| Compound | Symmetry | Functional | Result |
|---|---|---|---|
| YGaN2 | R3m | DFT (r2SCAN) | density 5.269 g/cc; ⟨dNN⟩ 2.048 Å; a 3.445 Å; c-axis length 34.35 Å; avg. NN distance at the Y site (4 neighbors) 2.213 Å |
| Fr2PIBr4 | I4mm | hybrid DFT (HSE06) | computed min. direct gap 3.260 eV |